- Ni5GaAs2 (space group Immm): DFT (r2SCAN) bulk modulus B$_{0}$ 171 GPa
- YbClF (space group P4/nmm): DFT (r2SCAN) bulk modulus B$_{0}$ 63 GPa
- sigma-phase Nb$_{2}$Pt: DFT (r2SCAN) bulk modulus B$_{0}$ 226 GPa
- Bi$_{2}$AuF$_{12}$ (space group P-1): r²SCAN+rVV10 bulk modulus B$_{0}$ 21 GPa
- SrSnOSe (space group Pnma): r²SCAN+rVV10 bulk modulus B$_{0}$ 31 GPa
- Y$_{2}$Zn$_{2}$In (space group P4/mbm): DFT (r2SCAN) bulk modulus B$_{0}$ 70 GPa
- CoRuAlGe (space group F-43m): DFT (r2SCAN) bulk modulus B$_{0}$ 204 GPa
- spinel ZnIn2O4 (space group Fd-3m): DFT (r2SCAN) bulk modulus B$_{0}$ 157 GPa
- Mn2CuAl3 (space group Cmmm): DFT (r2SCAN) bulk modulus B$_{0}$ 109 GPa
- ordered Hf$_{0.5}$Zr$_{0.5}$PdCuIn (space group P-4m2): DFT (r2SCAN) bulk modulus B$_{0}$ 144 GPa
- LaZn$_{3}$Ga$_{4}$ (space group P4/mmm): DFT (r2SCAN) bulk modulus B$_{0}$ 77 GPa
- CuIrS$_{2}$ (space group R-3m): DFT (r2SCAN) bulk modulus B$_{0}$ 123 GPa
- RhIr$_{2}$Ga$_{6}$ (space group P-3m1): DFT (r2SCAN) bulk modulus B$_{0}$ 146 GPa
- Pd2Pt2Cu5 (space group P-1): DFT (r2SCAN) bulk modulus B$_{0}$ 189 GPa
- Sc$_{3}$SbP (space group Pmmn): DFT (r2SCAN) bulk modulus B$_{0}$ 84 GPa
- Ca2Ir3PdGa4 (space group P-4m2): DFT (r2SCAN) bulk modulus B$_{0}$ 126 GPa